Computed values

compound, space group, system, functional, result
MgAl2HfO6, R3, -, r²SCAN, "calculated density 6.037 g/cc; average nearest-neighbor distance ⟨d_NN⟩ 1.904 Å; unit cell dimension a 5.033 Å; unit cell dimension c 13.27 Å; ⟨d_NN⟩ (Hf site, 6-fold coordination) 2.095 Å"
Pb4SeTe3, P4/mmm, +1.5% biaxial strain in the (110) plane, r2SCAN+rVV10, ΔE vs. the undeformed cell 5.658 meV per atom; direction-averaged in-plane stress σ_ip (positive for tension) 1.809 GPa
CdIn4Sb4S, R3m, -, AM05, mean atomic volume 33.3 Å3/atom
trigonal CTi2, P-3m1, -, HSE, theoretical band gap 0.00 eV